First-principles data

rev-vdW-DF2 gives ordered Sn₀.₅Ge₀.₅Sb₂S₁.₅Te₂.₅ in Pm, no. 6 an energy of mixing from Ge2Sb4S3Te5 and Sn2Sb4S3Te5 in the Pm structure of 8.019 meV/atom.